Relaxed structures from a DFT study of the Ti-terminated C49 TiSi2(010) / 8 Cl atoms per nm² / Si2-terminated C49 TiSi2(010) junction

They can include metastable forms and reference structures, such as a clean host or a free molecule. Learned potentials proposed many of the starting structures, and made any amorphous part.

The stack (Cl5Si67Ti36), relaxed in r2SCAN under constraints:
108
Lattice="7.9037 0 0 0.0681 7.9544 0 0 0 39" pbc="T T F"
Ti 6.33 0.795 6.5
Ti 3.182 2.386 6.5
Ti 0.034 3.977 6.5
Ti 4.79 5.568 6.5
Ti 1.642 7.159 6.5
Si 3.952 0 7.106
Si 0.804 1.591 7.106
Si 5.56 3.182 7.106
Si 2.412 4.773 7.106
Si 7.168 6.364 7.106
Si 0 0 8.683
Si 4.756 1.591 8.683
Si 1.608 3.182 8.683
Si 6.364 4.773 8.683
Si 3.216 6.364 8.683
Ti 2.378 0.795 9.289
Ti 7.134 2.386 9.289
Ti 3.986 3.977 9.289
Ti 0.838 5.568 9.289
Ti 5.594 7.159 9.289
Si 3.951 0.001 11.293
Si 6.33 0.795 11.262
Si 0.804 1.591 11.294
Si 3.182 2.387 11.262
Si 5.561 3.181 11.293
Si 0.034 3.977 11.264
Si 2.412 4.773 11.292
Si 4.79 5.568 11.254
Si 7.168 6.363 11.293
Si 1.642 7.159 11.264
Ti 7.903 0.004 13.268
Ti 4.756 1.591 13.269
Ti 1.61 3.178 13.268
Ti 6.36 4.776 13.253
Ti 3.22 6.36 13.253
Si 2.378 0.792 13.913
Si 7.134 2.388 13.913
Si 3.992 3.988 13.909
Si 0.838 5.568 13.907
Si 5.588 7.15 13.91
Si 6.322 0.805 15.512
Si 3.192 2.376 15.506
Si 0.047 3.978 15.508
Si 4.79 5.569 15.513
Si 1.628 7.157 15.51
Ti 5.537 3.235 15.981
Ti 2.465 4.792 15.983
Ti 7.115 6.343 15.977
Ti 4.042 7.901 15.982
Ti 0.808 1.592 16.082
Ti 4.789 5.575 17.994
Cl 0.859 1.615 18.297
Cl 5.517 3.278 18.329
Cl 2.497 4.834 18.332
Cl 7.092 6.276 18.325
Cl 4.028 7.855 18.327
Si 6.397 0.854 20.648
Si 4.779 5.538 20.719
Si 2.412 0.853 22.155
Si 1.627 3.201 22.199
Si 0.862 5.55 22.152
Si 4.746 1.623 22.325
Si 3.97 3.956 22.343
Si 6.452 4.761 22.327
Si 3.158 6.441 22.32
Si 0.169 7.925 22.317
Si 7.189 2.406 22.35
Si 5.632 7.187 22.409
Ti 3.963 0.028 24.342
Ti 0.855 1.606 24.339
Ti 2.425 4.794 24.331
Ti 7.208 6.36 24.341
Ti 5.588 3.206 24.36
Si 6.366 0.809 24.872
Si 3.208 2.415 24.909
Si 0.072 3.982 24.908
Si 4.81 5.591 24.89
Si 1.668 7.175 24.904
Si 2.407 0.812 26.495
Si 7.163 2.396 26.49
Si 4.014 4 26.5
Si 0.868 5.584 26.496
Si 5.625 7.179 26.488
Ti 0.03 0.016 27.106
Ti 4.786 1.607 27.106
Ti 1.637 3.199 27.107
Ti 6.393 4.791 27.107
Ti 3.246 6.381 27.108
Si 3.982 0.018 29.095
Si 6.36 0.813 29.103
Si 0.834 1.608 29.095
Si 3.212 2.404 29.103
Si 5.59 3.199 29.095
Si 0.064 3.995 29.103
Si 2.442 4.79 29.095
Si 4.82 5.586 29.103
Si 7.198 6.381 29.095
Si 1.672 7.177 29.103
Ti 2.408 0.813 31.083
Ti 7.164 2.404 31.083
Ti 4.016 3.995 31.083
Ti 0.868 5.586 31.083
Ti 5.624 7.177 31.083
Si 0.03 0.018 31.689
Si 4.786 1.608 31.689
Si 1.638 3.199 31.689
Si 6.394 4.79 31.689
Si 3.246 6.381 31.689

The stack (Cl5Si69Ti37), relaxed in r2SCAN under constraints:
111
Lattice="7.9037 0 0 0.0681 7.9544 0 0 0 39" pbc="T T F"
Ti 6.33 0.795 6.5
Ti 3.182 2.386 6.5
Ti 0.034 3.977 6.5
Ti 4.79 5.568 6.5
Ti 1.642 7.159 6.5
Si 3.952 0 7.106
Si 0.804 1.591 7.106
Si 5.56 3.182 7.106
Si 2.412 4.773 7.106
Si 7.168 6.364 7.106
Si 0 0 8.683
Si 4.756 1.591 8.683
Si 1.608 3.182 8.683
Si 6.364 4.773 8.683
Si 3.216 6.364 8.683
Ti 2.378 0.795 9.289
Ti 7.134 2.386 9.289
Ti 3.986 3.977 9.289
Ti 0.838 5.568 9.289
Ti 5.594 7.159 9.289
Si 3.952 -0.001 11.298
Si 6.329 0.795 11.27
Si 0.803 1.59 11.298
Si 3.18 2.385 11.269
Si 5.558 3.179 11.296
Si 7.937 3.977 11.259
Si 2.412 4.772 11.298
Si 4.79 5.568 11.259
Si 7.169 6.365 11.296
Si 1.643 7.159 11.269
Ti -0.001 0.004 13.273
Ti 4.755 1.584 13.273
Ti 1.605 3.187 13.262
Ti 6.362 4.771 13.257
Ti 3.217 6.356 13.261
Si 2.379 0.795 13.944
Si 7.13 2.39 13.923
Si 3.982 3.964 13.925
Si 0.839 5.577 13.921
Si 5.594 7.151 13.925
Si 6.327 0.793 15.548
Si 0.055 3.976 15.495
Si 4.767 5.564 15.497
Si 3.208 2.372 15.563
Si 1.614 7.169 15.553
Ti 0.782 1.652 15.984
Ti 5.601 3.242 15.968
Ti 2.41 4.771 15.991
Ti 7.125 6.299 15.968
Ti 4.038 7.887 15.99
Ti 0.091 3.923 17.995
Ti 4.737 5.6 17.997
Cl 0.793 1.675 18.356
Cl 5.614 3.284 18.377
Cl 2.397 4.794 18.4
Cl 7.125 6.25 18.381
Cl 4.001 7.833 18.365
Si 6.422 0.745 20.754
Si 3.19 2.255 20.751
Si 0.086 4.007 20.789
Si 4.702 5.58 20.792
Si 2.379 0.723 22.421
Si 0.883 5.593 22.384
Si 3.167 6.371 22.406
Si 0.139 7.897 22.402
Si 4.766 1.55 22.485
Si 7.151 2.334 22.465
Si 1.636 3.131 22.477
Si 3.994 3.928 22.452
Si 6.375 4.74 22.451
Si 5.62 7.144 22.47
Ti 0.828 1.55 24.43
Ti 5.585 3.157 24.407
Ti 2.427 4.748 24.412
Ti 7.194 6.315 24.41
Ti 4.026 7.908 24.433
Si 6.348 0.753 25.014
Si 3.201 2.35 25.018
Si 0.06 3.941 25.03
Si 4.81 5.532 25.026
Si 1.655 7.121 25.07
Si 2.401 0.766 26.619
Si 7.153 2.348 26.604
Si 4.003 3.938 26.605
Si 0.853 5.523 26.627
Si 5.614 7.121 26.609
Ti 4.777 1.556 27.198
Ti 1.627 3.144 27.201
Ti 6.38 4.732 27.203
Ti 3.238 6.323 27.202
Ti 0.083 7.916 27.2
Si 6.348 0.756 29.205
Si 0.822 1.551 29.198
Si 3.2 2.347 29.205
Si 5.578 3.142 29.198
Si 0.052 3.938 29.205
Si 2.43 4.733 29.198
Si 4.808 5.529 29.205
Si 7.186 6.324 29.198
Si 1.66 7.12 29.205
Si 4.038 7.915 29.198
Ti 2.396 0.756 31.186
Ti 7.152 2.347 31.186
Ti 4.004 3.938 31.186
Ti 0.856 5.529 31.186
Ti 5.612 7.12 31.186
Si 4.774 1.551 31.792
Si 1.626 3.142 31.792
Si 6.382 4.733 31.792
Si 3.234 6.324 31.792
Si 0.086 7.915 31.792

The stack (Cl5Si69Ti37), relaxed in r2SCAN under constraints:
111
Lattice="7.9037 0 0 0.0681 7.9544 0 0 0 39" pbc="T T F"
Ti 6.33 0.795 6.5
Ti 3.182 2.386 6.5
Ti 0.034 3.977 6.5
Ti 4.79 5.568 6.5
Ti 1.642 7.159 6.5
Si 3.952 0 7.106
Si 0.804 1.591 7.106
Si 5.56 3.182 7.106
Si 2.412 4.773 7.106
Si 7.168 6.364 7.106
Si 0 0 8.683
Si 4.756 1.591 8.683
Si 1.608 3.182 8.683
Si 6.364 4.773 8.683
Si 3.216 6.364 8.683
Ti 2.378 0.795 9.289
Ti 7.134 2.386 9.289
Ti 3.986 3.977 9.289
Ti 0.838 5.568 9.289
Ti 5.594 7.159 9.289
Si 3.954 0.002 11.296
Si 6.332 0.797 11.269
Si 0.804 1.591 11.298
Si 3.182 2.386 11.269
Si 5.56 3.182 11.298
Si 7.937 3.976 11.269
Si 2.411 4.771 11.296
Si 4.79 5.568 11.259
Si 7.168 6.364 11.298
Si 1.643 7.159 11.259
Ti 4.757 1.597 13.273
Ti 1.609 3.176 13.273
Ti 6.362 4.779 13.262
Ti 3.217 6.364 13.256
Ti 0.071 7.948 13.262
Si 2.38 0.788 13.921
Si 7.135 2.386 13.946
Si 3.985 3.985 13.921
Si 0.837 5.556 13.924
Si 5.597 7.172 13.924
Si 3.183 2.386 15.538
Si 4.813 5.57 15.496
Si 1.622 7.157 15.496
Si 6.306 0.809 15.563
Si 0.061 3.964 15.563
Ti 0.83 1.527 15.988
Ti 5.536 3.246 15.988
Ti 2.454 4.835 15.967
Ti 7.169 6.364 15.988
Ti 3.981 7.893 15.967
Ti 4.848 5.529 17.996
Ti 1.589 7.198 17.996
Cl 0.876 1.506 18.363
Cl 5.493 3.267 18.363
Cl 2.466 4.878 18.379
Cl 7.171 6.363 18.391
Cl 3.971 7.85 18.379
Si 6.258 0.849 20.756
Si 0.119 3.924 20.756
Si 4.795 5.478 20.79
Si 1.648 7.249 20.79
Si 2.411 0.861 22.391
Si 4.721 1.618 22.416
Si 1.657 3.154 22.416
Si 3.966 3.911 22.392
Si 7.897 0.013 22.474
Si 7.141 2.386 22.489
Si 6.384 4.76 22.474
Si 0.843 5.555 22.454
Si 3.223 6.364 22.461
Si 5.603 7.171 22.454
Ti 3.946 0.001 24.414
Ti 0.824 1.581 24.43
Ti 5.554 3.192 24.43
Ti 2.433 4.772 24.414
Ti 7.175 6.363 24.408
Si 6.332 0.799 25.015
Si 0.047 3.973 25.015
Si 4.795 5.572 25.029
Si 1.652 7.155 25.029
Si 3.189 2.386 25.071
Si 2.382 0.786 26.626
Si 7.142 2.386 26.602
Si 3.998 3.986 26.626
Si 0.847 5.566 26.606
Si 5.6 7.161 26.606
Ti 4.767 1.59 27.2
Ti 1.612 3.183 27.2
Ti 6.374 4.776 27.201
Ti 3.224 6.363 27.204
Ti 0.074 7.951 27.201
Si 3.96 0 29.198
Si 6.338 0.795 29.206
Si 0.812 1.591 29.198
Si 3.19 2.386 29.206
Si 5.568 3.182 29.198
Si 0.043 3.977 29.206
Si 2.421 4.772 29.198
Si 4.798 5.568 29.206
Si 7.176 6.363 29.198
Si 1.651 7.159 29.206
Ti 2.386 0.795 31.186
Ti 7.142 2.386 31.186
Ti 3.994 3.977 31.186
Ti 0.847 5.568 31.186
Ti 5.602 7.159 31.186
Si 0.008 0 31.792
Si 4.764 1.591 31.792
Si 1.617 3.182 31.792
Si 6.372 4.772 31.792
Si 3.225 6.363 31.792

The stack (Cl5Si67Ti36), relaxed in r2SCAN under constraints:
108
Lattice="7.9037 0 0 0.0681 7.9544 0 0 0 39" pbc="T T F"
Ti 6.33 0.795 6.5
Ti 3.182 2.386 6.5
Ti 0.034 3.977 6.5
Ti 4.79 5.568 6.5
Ti 1.642 7.159 6.5
Si 3.952 0 7.106
Si 0.804 1.591 7.106
Si 5.56 3.182 7.106
Si 2.412 4.773 7.106
Si 7.168 6.364 7.106
Si 0 0 8.683
Si 4.756 1.591 8.683
Si 1.608 3.182 8.683
Si 6.364 4.773 8.683
Si 3.216 6.364 8.683
Ti 2.378 0.795 9.289
Ti 7.134 2.386 9.289
Ti 3.986 3.977 9.289
Ti 0.838 5.568 9.289
Ti 5.594 7.159 9.289
Si 3.183 2.386 11.24
Si 6.327 0.795 11.272
Si 0.799 1.586 11.29
Si 5.567 3.186 11.289
Si 0.038 3.978 11.272
Si 2.408 4.777 11.286
Si 4.798 5.576 11.269
Si 7.168 6.363 11.3
Si 1.636 7.152 11.268
Si 4.026 7.952 11.286
Ti 4.772 1.587 13.243
Ti 1.596 3.182 13.242
Ti 7.895 0 13.285
Ti 6.373 4.771 13.285
Ti 3.218 6.368 13.273
Si 2.356 0.737 13.837
Si 4.01 4.038 13.814
Si 7.136 2.375 14.016
Si 0.818 5.578 14.013
Si 5.616 7.158 14.044
Si 3.191 2.389 15.162
Si 4.803 5.553 15.535
Si 1.599 7.173 15.537
Si 6.4 0.735 15.601
Si 7.879 4.033 15.552
Ti 0.944 1.668 16.039
Ti 5.455 3.126 16.031
Ti 2.448 4.651 15.992
Ti 3.885 0.118 16.056
Si 3.249 2.414 17.415
Cl 5.937 3.533 18.365
Cl 2.131 5.01 18.45
Cl 3.874 7.573 18.427
Cl 0.534 1.456 18.463
Cl 7.328 6.42 18.528
Ti 1.53 7.202 19.534
Ti 7.928 4.248 19.569
Si 3.322 2.502 19.949
Si 7.133 2.53 21.448
Si 7.837 0.134 21.489
Si 2.346 0.877 21.523
Si 4.85 1.639 21.543
Si 1.587 3.325 21.545
Si 4.019 4.153 21.534
Si 6.374 4.925 21.513
Si 3.23 6.473 21.458
Si 5.575 7.253 21.503
Si 0.842 5.728 21.575
Ti 3.954 0.113 23.534
Ti 0.792 1.722 23.513
Ti 5.557 3.308 23.527
Ti 2.422 4.892 23.535
Ti 7.143 6.502 23.556
Si 6.319 0.925 24.13
Si 3.183 2.507 24.103
Si 7.933 4.105 24.082
Si 4.788 5.693 24.138
Si 1.634 7.287 24.078
Si 2.372 0.915 25.689
Si 7.134 2.521 25.694
Si 3.981 4.096 25.709
Si 0.834 5.695 25.684
Si 5.589 7.288 25.715
Ti 7.901 0.129 26.31
Ti 4.752 1.718 26.315
Ti 1.605 3.307 26.31
Ti 6.361 4.898 26.312
Ti 3.211 6.488 26.311
Si 3.949 0.127 28.303
Si 6.327 0.922 28.31
Si 0.801 1.718 28.303
Si 3.179 2.513 28.31
Si 5.557 3.308 28.303
Si 7.935 4.104 28.31
Si 2.409 4.899 28.303
Si 4.787 5.695 28.31
Si 7.165 6.49 28.303
Si 1.64 7.286 28.31
Ti 2.375 0.922 30.291
Ti 7.131 2.513 30.291
Ti 3.983 4.104 30.291
Ti 0.836 5.695 30.291
Ti 5.591 7.286 30.291
Si 7.901 0.127 30.897
Si 4.753 1.718 30.897
Si 1.605 3.308 30.897
Si 6.361 4.899 30.897
Si 3.213 6.49 30.897

The stack (Cl5Si67Ti36), relaxed in r2SCAN under constraints:
108
Lattice="7.9037 0 0 0.0681 7.9544 0 0 0 39" pbc="T T F"
Ti 6.33 0.795 6.5
Ti 3.182 2.386 6.5
Ti 0.034 3.977 6.5
Ti 4.79 5.568 6.5
Ti 1.642 7.159 6.5
Si 3.952 0 7.106
Si 0.804 1.591 7.106
Si 5.56 3.182 7.106
Si 2.412 4.773 7.106
Si 7.168 6.364 7.106
Si 0 0 8.683
Si 4.756 1.591 8.683
Si 1.608 3.182 8.683
Si 6.364 4.773 8.683
Si 3.216 6.364 8.683
Ti 2.378 0.795 9.289
Ti 7.134 2.386 9.289
Ti 3.986 3.977 9.289
Ti 0.838 5.568 9.289
Ti 5.594 7.159 9.289
Si 3.951 0.001 11.291
Si 6.331 0.796 11.26
Si 0.805 1.591 11.293
Si 3.182 2.386 11.261
Si 5.562 3.18 11.291
Si 0.035 3.977 11.263
Si 2.411 4.774 11.291
Si 4.791 5.568 11.251
Si 7.17 6.363 11.291
Si 1.642 7.16 11.263
Ti 6.36 4.777 13.249
Ti 0.003 0.006 13.267
Ti 4.757 1.591 13.267
Ti 1.607 3.177 13.267
Ti 3.223 6.359 13.25
Si 2.381 0.793 13.917
Si 7.133 2.391 13.917
Si 3.987 3.975 13.894
Si 0.84 5.569 13.908
Si 5.596 7.16 13.892
Si 6.321 0.806 15.513
Si 3.193 2.375 15.518
Si 0.049 3.98 15.512
Si 4.793 5.568 15.451
Si 1.631 7.159 15.514
Ti 5.536 3.239 15.979
Ti 2.471 4.793 15.969
Ti 7.114 6.344 15.97
Ti 4.049 7.897 15.976
Ti 0.803 1.593 16.084
Ti 4.798 5.566 17.885
Cl 0.75 1.613 18.298
Cl 5.528 3.323 18.348
Cl 2.546 4.847 18.34
Cl 7.046 6.282 18.341
Cl 4.086 7.818 18.344
Si 3.107 2.394 20.906
Si 1.522 7.11 20.907
Si 7.045 2.397 22.423
Si 5.49 7.105 22.413
Si 6.268 4.749 22.458
Si 7.744 0.026 22.572
Si 4.723 1.524 22.576
Si 1.471 3.178 22.584
Si 3.918 3.965 22.601
Si 0.715 5.537 22.598
Si 3.159 6.326 22.589
Si 2.282 0.774 22.67
Ti 0.693 1.587 24.604
Ti 5.488 3.16 24.592
Ti 2.316 4.751 24.62
Ti 7.049 6.342 24.587
Ti 3.941 7.916 24.604
Si 3.097 2.361 25.127
Si 1.536 7.142 25.127
Si 6.235 0.774 25.159
Si 7.839 3.969 25.166
Si 4.698 5.534 25.166
Si 2.283 0.774 26.734
Si 3.891 3.948 26.748
Si 0.744 5.555 26.747
Si 7.039 2.365 26.752
Si 5.5 7.137 26.752
Ti 4.661 1.569 27.361
Ti 1.515 3.159 27.361
Ti 6.27 4.751 27.362
Ti 3.12 6.343 27.361
Ti 7.878 7.933 27.361
Si 0.71 1.569 29.348
Si 5.466 3.16 29.348
Si 2.318 4.751 29.348
Si 7.074 6.342 29.348
Si 3.926 7.933 29.348
Si 6.236 0.774 29.356
Si 3.088 2.365 29.356
Si 7.844 3.956 29.356
Si 4.696 5.547 29.356
Si 1.548 7.138 29.356
Ti 2.284 0.774 31.336
Ti 7.04 2.365 31.336
Ti 3.892 3.956 31.336
Ti 0.744 5.547 31.336
Ti 5.5 7.138 31.336
Si 4.662 1.569 31.942
Si 1.514 3.16 31.942
Si 6.27 4.751 31.942
Si 3.122 6.342 31.942
Si 7.878 7.933 31.942

The stack (Cl5Si65Ti35), relaxed in r2SCAN under constraints:
105
Lattice="7.9037 0 0 0.0681 7.9544 0 0 0 39" pbc="T T F"
Ti 6.33 0.795 6.5
Ti 3.182 2.386 6.5
Ti 0.034 3.977 6.5
Ti 4.79 5.568 6.5
Ti 1.642 7.159 6.5
Si 3.952 0 7.106
Si 0.804 1.591 7.106
Si 5.56 3.182 7.106
Si 2.412 4.773 7.106
Si 7.168 6.364 7.106
Si 0 0 8.683
Si 4.756 1.591 8.683
Si 1.608 3.182 8.683
Si 6.364 4.773 8.683
Si 3.216 6.364 8.683
Ti 2.378 0.795 9.289
Ti 7.134 2.386 9.289
Ti 3.986 3.977 9.289
Ti 0.838 5.568 9.289
Ti 5.594 7.159 9.289
Si 6.332 0.794 11.273
Si 0.805 1.596 11.296
Si 3.182 2.387 11.277
Si 5.567 3.177 11.308
Si 7.928 3.977 11.28
Si 2.41 4.772 11.306
Si 4.792 5.57 11.275
Si 7.16 6.37 11.301
Si 1.641 7.16 11.276
Si 4.025 7.95 11.306
Ti 0.089 7.951 13.23
Ti 4.755 1.588 13.251
Ti 1.586 3.178 13.291
Ti 6.361 4.781 13.273
Ti 3.222 6.364 13.289
Si 2.364 0.793 13.932
Si 3.999 3.96 13.929
Si 7.1 2.337 14.018
Si 0.816 5.584 13.969
Si 5.632 7.2 13.994
Si 3.141 2.361 15.485
Si 0.046 3.914 15.497
Si 4.792 5.558 15.508
Si 1.568 7.259 15.509
Ti 5.536 3.136 16.02
Ti 2.433 4.828 15.955
Ti 7.063 6.43 16.031
Ti 4.163 7.942 16.008
Cl 6.316 0.84 16.805
Ti 4.704 5.542 18.01
Cl 2.408 4.724 18.288
Cl 5.417 3.297 18.398
Cl 7.017 6.162 18.398
Cl 3.794 7.761 18.365
Si 4.64 5.542 20.717
Si 2.245 0.819 22.114
Si 6.974 2.305 22.114
Si 4.61 1.561 22.184
Si 1.413 3.164 22.167
Si 0.692 5.538 22.173
Si 7.874 7.913 22.168
Si 3.785 3.894 22.313
Si 6.278 4.686 22.323
Si 3.007 6.392 22.323
Si 5.503 7.183 22.314
Ti 0.658 1.561 24.28
Ti 5.417 3.137 24.305
Ti 2.252 4.751 24.312
Ti 7.037 6.326 24.312
Ti 3.872 7.94 24.305
Si 6.193 0.758 24.805
Si 3.028 2.364 24.805
Si 7.795 3.94 24.815
Si 4.644 5.538 24.801
Si 1.494 7.137 24.815
Si 2.232 0.772 26.423
Si 6.99 2.35 26.423
Si 3.838 3.95 26.424
Si 0.693 5.538 26.425
Si 5.452 7.127 26.424
Ti 4.611 1.561 27.052
Ti 1.461 3.153 27.055
Ti 6.217 4.74 27.056
Ti 3.074 6.337 27.056
Ti 7.829 7.924 27.055
Si 0.66 1.561 29.045
Si 5.416 3.152 29.045
Si 2.268 4.743 29.045
Si 7.024 6.334 29.045
Si 3.876 7.924 29.045
Si 6.186 0.765 29.052
Si 3.038 2.356 29.052
Si 7.794 3.947 29.052
Si 4.646 5.538 29.052
Si 1.498 7.129 29.052
Ti 2.234 0.765 31.033
Ti 6.989 2.356 31.033
Ti 3.842 3.947 31.033
Ti 0.694 5.538 31.033
Ti 5.45 7.129 31.033
Si 4.612 1.561 31.639
Si 1.464 3.152 31.639
Si 6.22 4.743 31.639
Si 3.072 6.334 31.639
Si 7.828 7.924 31.639

The stack (Cl5Si67Ti36), relaxed in r2SCAN under constraints:
108
Lattice="7.9037 0 0 0.0681 7.9544 0 0 0 39" pbc="T T F"
Ti 6.33 0.795 6.5
Ti 3.182 2.386 6.5
Ti 0.034 3.977 6.5
Ti 4.79 5.568 6.5
Ti 1.642 7.159 6.5
Si 3.952 0 7.106
Si 0.804 1.591 7.106
Si 5.56 3.182 7.106
Si 2.412 4.773 7.106
Si 7.168 6.364 7.106
Si 0 0 8.683
Si 4.756 1.591 8.683
Si 1.608 3.182 8.683
Si 6.364 4.773 8.683
Si 3.216 6.364 8.683
Ti 2.378 0.795 9.289
Ti 7.134 2.386 9.289
Ti 3.986 3.977 9.289
Ti 0.838 5.568 9.289
Ti 5.594 7.159 9.289
Si 6.331 0.795 11.258
Si 0.802 1.589 11.288
Si 3.185 2.384 11.264
Si 5.558 3.181 11.295
Si 0.035 3.977 11.265
Si 2.411 4.77 11.289
Si 4.787 5.564 11.263
Si 7.17 6.362 11.296
Si 1.641 7.157 11.263
Si 4.023 7.953 11.287
Ti 4.76 1.593 13.26
Ti 1.604 3.167 13.26
Ti 6.362 4.77 13.264
Ti 3.22 6.364 13.258
Ti 0.07 7.95 13.262
Si 2.383 0.79 13.939
Si 7.136 2.391 13.909
Si 0.858 5.537 13.947
Si 5.6 7.16 13.896
Si 3.953 3.983 13.954
Si 6.32 0.805 15.492
Si 3.133 2.442 15.522
Si 0.114 3.949 15.522
Si 4.732 5.588 15.468
Si 1.697 7.071 15.49
Ti 3.961 0.029 15.957
Ti 0.809 1.506 15.981
Ti 5.563 3.215 15.96
Ti 7.146 6.353 15.961
Cl 0.804 1.201 18.315
Cl 5.449 3.524 18.28
Cl 7.068 6.419 18.361
Cl 4.134 7.899 18.403
Cl 2.587 5.254 18.514
Ti 4.779 5.718 19.641
Ti 1.848 7.263 19.702
Si 3.27 2.394 20.046
Si 0.135 3.886 20.008
Si 0.072 0.064 21.561
Si 6.433 4.834 21.635
Si 0.948 5.644 21.634
Si 5.685 7.236 21.578
Si 4.856 1.628 21.708
Si 7.198 2.391 21.702
Si 4.085 4.077 21.676
Si 3.332 6.436 21.684
Si 2.441 0.813 21.755
Si 1.697 3.226 21.795
Ti 7.256 6.436 23.642
Ti 4.053 0.047 23.699
Ti 0.869 1.632 23.716
Ti 5.642 3.243 23.691
Ti 2.51 4.844 23.695
Si 1.729 7.216 24.249
Si 6.412 0.851 24.302
Si 3.266 2.439 24.269
Si 0.12 4.036 24.253
Si 4.891 5.625 24.259
Si 4.077 4.033 25.849
Si 0.926 5.626 25.84
Si 2.465 0.847 25.854
Si 7.225 2.451 25.859
Si 5.682 7.207 25.862
Ti 0.091 0.053 26.457
Ti 4.844 1.645 26.459
Ti 1.696 3.239 26.458
Ti 6.453 4.83 26.456
Ti 3.306 6.418 26.456
Si 4.042 0.052 28.449
Si 0.894 1.643 28.449
Si 5.65 3.234 28.449
Si 2.502 4.825 28.449
Si 7.258 6.416 28.449
Si 6.42 0.848 28.456
Si 3.272 2.439 28.456
Si 0.124 4.03 28.456
Si 4.88 5.62 28.456
Si 1.732 7.211 28.456
Ti 2.468 0.848 30.437
Ti 7.224 2.439 30.437
Ti 4.076 4.03 30.437
Ti 0.928 5.62 30.437
Ti 5.684 7.211 30.437
Si 0.09 0.052 31.043
Si 4.846 1.643 31.043
Si 1.698 3.234 31.043
Si 6.454 4.825 31.043
Si 3.306 6.416 31.043

The stack (Cl5Si67Ti36), relaxed in r2SCAN under constraints:
108
Lattice="7.9037 0 0 0.0681 7.9544 0 0 0 39" pbc="T T F"
Ti 6.33 0.795 6.5
Ti 3.182 2.386 6.5
Ti 0.034 3.977 6.5
Ti 4.79 5.568 6.5
Ti 1.642 7.159 6.5
Si 3.952 0 7.106
Si 0.804 1.591 7.106
Si 5.56 3.182 7.106
Si 2.412 4.773 7.106
Si 7.168 6.364 7.106
Si 0 0 8.683
Si 4.756 1.591 8.683
Si 1.608 3.182 8.683
Si 6.364 4.773 8.683
Si 3.216 6.364 8.683
Ti 2.378 0.795 9.289
Ti 7.134 2.386 9.289
Ti 3.986 3.977 9.289
Ti 0.838 5.568 9.289
Ti 5.594 7.159 9.289
Si 3.183 2.386 11.239
Si 6.331 0.797 11.263
Si 0.798 1.588 11.289
Si 5.57 3.186 11.289
Si 0.038 3.978 11.265
Si 2.412 4.775 11.282
Si 4.797 5.573 11.259
Si 7.171 6.365 11.299
Si 1.639 7.154 11.263
Si 4.023 7.95 11.282
Ti 4.772 1.586 13.234
Ti 1.6 3.182 13.24
Ti 7.898 0 13.279
Ti 6.382 4.78 13.279
Ti 3.219 6.362 13.273
Si 2.353 0.743 13.822
Si 4.02 4.024 13.819
Si 5.591 7.175 13.95
Si 7.139 2.397 13.971
Si 0.853 5.553 13.977
Si 3.193 2.384 15.18
Si 6.348 0.809 15.542
Si 4.773 5.58 15.517
Si 7.93 3.97 15.589
Si 1.678 7.152 15.555
Ti 3.941 0.13 16.041
Ti 5.427 3.172 16.032
Ti 7.167 6.357 16.014
Ti 0.932 1.615 16.096
Ti 2.472 4.64 16.059
Si 3.145 2.351 17.445
Cl 0.404 1.427 18.312
Cl 7.154 6.262 18.343
Cl 5.743 3.468 18.416
Cl 2.592 5.163 18.42
Cl 4.379 7.736 18.398
Ti 4.924 5.584 19.432
Si 3.157 2.305 19.943
Si 7.2 2.34 21.432
Si 6.498 4.738 21.427
Si 0.908 5.604 21.448
Si 3.28 6.351 21.434
Si 5.675 7.115 21.442
Si 2.384 0.712 21.534
Si 4.865 1.542 21.521
Si 1.577 3.222 21.516
Si 4.08 3.995 21.516
Si 0.109 7.944 21.485
Ti 0.865 1.579 23.532
Ti 5.641 3.153 23.5
Ti 2.471 4.77 23.503
Ti 7.241 6.343 23.523
Ti 4.088 7.936 23.508
Si 4.861 5.547 24.027
Si 6.404 0.775 24.079
Si 3.25 2.371 24.057
Si 0.104 3.963 24.082
Si 1.702 7.149 24.084
Si 2.448 0.783 25.675
Si 7.202 2.369 25.671
Si 4.059 3.965 25.652
Si 0.909 5.552 25.675
Si 5.661 7.135 25.656
Ti 4.825 1.575 26.279
Ti 1.681 3.166 26.278
Ti 6.434 4.756 26.276
Ti 3.288 6.347 26.276
Ti 0.137 7.938 26.281
Si 6.403 0.779 28.274
Si 0.877 1.575 28.267
Si 3.255 2.37 28.274
Si 5.633 3.165 28.267
Si 0.107 3.961 28.274
Si 2.485 4.756 28.267
Si 4.863 5.552 28.274
Si 7.241 6.347 28.267
Si 1.715 7.143 28.274
Si 4.093 7.938 28.267
Ti 2.451 0.779 30.255
Ti 7.207 2.37 30.255
Ti 4.059 3.961 30.255
Ti 0.911 5.552 30.255
Ti 5.667 7.143 30.255
Si 4.829 1.575 30.861
Si 1.681 3.165 30.861
Si 6.437 4.756 30.861
Si 3.289 6.347 30.861
Si 0.141 7.938 30.861
